First-principles data

* (10-10) hexagonal Zr6SiSb2 surface in P-62m, No. 189, 13.0 Å thick film: HSE06 DOS within ~0.2 eV of E_F 0.540 states/eV per atom
* PtTe5, slab cut parallel to the (100) plane, approx. thickness 10 Å, Se instead of the outermost Te: GGA-PBEsol work function 5.29 eV